Simulation summary

ZnMnBr4 (R-3m) / r²SCAN+U+rVV10 / formation enthalpy: -1.11 eV atom⁻¹